Computed values

With DFT (r2SCAN), we obtain for the (11-20) surface of LaSeF (P63/mmc) (4.2 Å film) an ionization energy of 6.18 eV. Calculations on BaSrLaO<sub>3</sub> (C2/c, #15) with DFT (r2SCAN) yield a mean interatomic distance between barium and its 6 nearest neighbouring atoms of 2.751 Å and a mean interatomic distance between strontium and its 6 nearest neighbouring atoms of 2.622 Å.